formula  system  functional  remark  binding energy with respect to atomic Cl (positive = exothermic binding), q = 0 → 0 [eV]
defect complex of an oxygen vacancy and an added chlorine atom near the a-La2O3/a-SiO2 heterointerface  1.8 Å deep in a-La2O3, measured from interface 1  HSE06  one site in one model; not checked against measurements  5.21